DFT results

1. hexagonal SiC (No. 186), carbon interstitial at the 90-degree Si-core basal-plane Shockley partial, 4H polytype, Burgers vector 1/3⟨1-100⟩, line along ⟨11-20⟩, glide plane (0001), core structure: glide set, with the double-period reconstruction, one defect per 12.3 Å of line: r²SCAN distance of the lowest-energy site from the dislocation core centre, charge state 0 0.5 Å, ΔV/V (Voronoi) of its most favorable site in the clean core (q = 0) 3.1 %
2. Pca2_1 Hf0.5Zr0.5O2(111) ferroelectric capacitor with Rh(111) electrodes under short-circuit boundary conditions, 6 cation planes thick, ordered alloy, fcc Rh strained to fit the film, abrupt single-domain model, polarization counted from cubic fluorite, polarized from bottom to top, with one O vacancy in the outermost layer at the bottom interface, one per 45 Å², neutral cell: PBEsol on r2SCAN+rVV10 geometries (remark: not checked against measurements) vacancy creation energy referred to O2 at 0 K, with no correction 2.84 eV
3. pristine Co(0001), Hf(NO3)4 adsorbed, 0.84 nm² supercell: r2SCAN+rVV10 (remark: a lower, reacted state exists) ΔE_ads for the molecularly adsorbed state (negative = stable) -2.66 eV
4. isolated neutral Ca–Hf atom pair, for the lowest state found, signed by the polarity of the hafnium end: scalar-relativistic r2SCAN dipole moment at a separation of 0.3 Å -0.32 D, dipole moment at a separation of 0.35 Å -0.90 D, dipole moment at a separation of 0.4 Å -1.10 D, dipole moment at a separation of 0.45 Å -1.23 D, dipole moment at a separation of 0.5 Å -1.45 D, dipole moment at a separation of 0.6 Å -1.44 D
5. amorphous SiO2 with 4.1 OH per nm², reaction O-H* + Ru(chd)(CO)3 → O-Ru(CO)3(chd·H)* (Ru(chd)(CO)3 = tricarbonyl(1,3-cyclohexadiene)ruthenium) at a full inhibitor layer of bis(dimethylamino)dimethylsilane (bound by SiMe2(NMe2)2 + H* → SiC4H12N* + C2H7N; 2.1 per nm²), less one molecule per cell,, 1.45 nm² cell, gas at 10 Pa: transition-state theory on r2SCAN+rVV10 (remark: not checked against measurements; an unconfirmed saddle; one patch of a glass that a learned potential made; the reference layer relaxed to a lower form; the slab has a lower form; with estimated vibrations) log10 of the forward prefactor in s⁻¹ at 250 °C, with the adsorbed state as the initial state 12.5, log k (base 10, k in s⁻¹) for the surface reaction from the adsorbed state at 250 °C 0.3
6. amorphous Si3N4 with 4.3 NH2 and 4.3 NH per nm², reaction N-H* + Ru(EtCp)2 → N-Ru(EtCp)* + EtCpH (Ru(EtCp)2 = bis(ethylcyclopentadienyl)ruthenium), 1.16 nm² cell: r2SCAN+rVV10 (remark: this method missed its lab check on barriers; a higher saddle may lie on the way; a lower path may exist; its edge-sharing tetrahedra may be unusually reactive; one patch of a glass that a learned potential made; the slab has a lower form) ΔETS (vs. separated reactants) 1.61 eV
7. elementary step CHOH* + * → COH* + H* on Mo5Si3(110) with Si termination: harmonic transition-state theory on optB88-vdW//rev-vdW-DF2 (remark: the same calculation in rev-vdW-DF2 missed its lab check on barriers) log₁₀ of the forward rate constant kf (s⁻¹) at 200 °C 9.6, log₁₀ of the forward rate constant kf (s⁻¹) at 300 °C 10.3, log₁₀ of the forward rate constant kf (s⁻¹) at 400 °C 10.9, log10(k_rev/s⁻¹) at 300 °C, per site at unit coverages 4.3
8. InGaZnO4 (P2/m), S on O's site, with its cations ordered, on the O site with 2 Ga + 2 Zn neighbours at a mean 2.03 Å, net spin 1 μB at charge +1 and 0 μB at charge 0, in a metastable form at charge 0: HISS (remark: one charge is never the lowest (negative U); such values missed their lab check) Franck–Condon relaxation energy in charge state +1 after a vertical transition from charge state 0 0.79 eV, electron–phonon coupling strength (Huang–Rhys factor) in charge state +1, from the geometry of charge state 0 24, ħΩ (charge +1, +1/0 configuration coordinate) 26 meV, Franck–Condon relaxation energy in charge state 0 after a vertical transition from charge state +1 0.93 eV, electron–phonon coupling strength (Huang–Rhys factor) in charge state 0, from the geometry of charge state +1 28, ħΩ (charge 0, +1/0 configuration coordinate) 28 meV
9. gas-phase protolysis Al(N(CH3)2)3 + HI → Al(N(CH3)2)2I + HN(CH3)2: PW6B95-D3(BJ)//ωB97X-D3(BJ) H(products) − H(reactants) at 298 K -70.7 kJ mol⁻¹
10. Ti segregant at the Σ11 (332)[1-10] STGB in fcc Cu, replacing copper 3.3 Å from the grain-boundary plane, one solute atom for every 1.20 nm²: r²SCAN (remark: this method missed its lab check) impurity segregation energy with respect to the substitutional position in bulk Cu (negative = attractive) -0.08 eV
11. amorphous indium gallium zinc oxide with an atomic ratio of In:Ga:Zn = 4:2:3, 32 In atoms, melt-quench model no. 2, without defects: r2SCAN with semicore states (remark: such values missed their lab check, which had only other elements; a learned potential made the glass) average absolute nuclear quadrupole coupling constant C_Q of ¹¹⁵In across all sites 223 MHz, mean abs(C_Q) of ¹¹⁵In (14 sites, In–O CN = 5) 226 MHz, mean abs(C_Q) of ¹¹⁵In (16 sites, In–O CN = 6) 206 MHz
12. interstitial C near the interface of SiO2 on the polar faces of 4H-SiC, 6.1 Å into the 4H-SiC from interface 2, the C face, (000-1), of 4H-SiC against SiO2, bonded to 1 C + 2 Si at charge +2, bonded to 4 Si at charge -2: r²SCAN (remark: one site in one model; a lower state of another sort isn't counted; the same calculation in HSE06 missed its lab check) thermodynamic transition level ε(+2/+1) relative to the 4H-SiC valence band maximum 0.48 eV
13. a-Al2O3 (7.2 OH/nm²), O atom (bonded to C and Ti, and to Al of the surface) of intact adsorbed Ti(OMe)4, 0.90 nm⁻² coverage: r2SCAN+rVV10 (remark: one small patch, and a learned potential made the glass; the surface is metastable, as it has a lower form) r(O-C) 1.44 Å, r(O-Ti) 1.95 Å, O(adsorbate)-Al(surface) bond distance 1.88 Å, height above the topmost non-hydrogen atom of the adsorbate-free surface -0.1 Å
14. freestanding HfO2 membrane with (210) faces and 7 cation layers, derived from the antipolar orthorhombic Pbca polymorph, indices based on a 10.0 × 5.2 × 5.0 Å unit cell, bare surfaces: one-shot HSE06 on r2SCAN+rVV10 orbitals and geometries (remark: this method missed its lab check; the k-mesh can miss a band edge) ionization energy (IE) from the bulk VBM to the higher of the two faces' vacuum levels 7.26 eV, IE from the bulk valence band edge (lower-E_vac face) 7.15 eV
15. bixbyite In2O3 (Ia-3), Sb on In's site, S6-symmetric In site, charge +2, no free-carrier scattering: HSE06 (partly with r2SCAN force constants) + T-matrix and Boltzmann transport (remark: the same calculation in r2SCAN missed its lab check on dopants that give free carriers; the defect's scattering is probably a little low) lattice thermal conductivity at 300 K for a defect concentration of 1 × 10¹⁷ cm⁻³ 12.8 W/m·K, phononic thermal conductivity at 300 K with 1 × 10¹⁸ defects per cubic centimeter 12.7 W/m·K, κL at 300 K with 1 × 10¹⁹ defects/cm³ 12.7 W/m·K, lattice thermal conductivity at 300 K for a defect concentration of 1 × 10²⁰ cm⁻³ 12.2 W/m·K, lattice thermal conductivity at 300 K for a defect concentration of 1 × 10²¹ cm⁻³ 9.79 W/m·K
16. amorphous gallium zinc oxide with an atomic Ga:Zn ratio of 1:2, Zn atom (neighbours O at 1.88, 1.92 and 2.05 Å; nearest metal Zn at 2.66 Å; 2.2 Å from the defect) at an O vacancy (charge +1; the missing O was bonded to 1 Ga and 2 Zn; nearest metals Ga at 1.9 Å, Zn at 2.2 Å, Zn at 2.3 Å, Zn at 3.3 Å and Zn at 3.4 Å): HSE06 on r2SCAN geometries (remark: not checked against measurements; a learned potential made the glass; the isotropic part lacks core polarization; this form is never the stable one in HSE06) Fermi contact term a_iso for ⁶⁷Zn 21.3 MHz, principal ⁶⁷Zn hyperfine coupling constant of smallest magnitude 18.1 MHz, ⁶⁷Zn hyperfine coupling Ayy (intermediate-magnitude principal value) 20.1 MHz, largest-magnitude principal component of the zinc-67 hyperfine interaction 25.7 MHz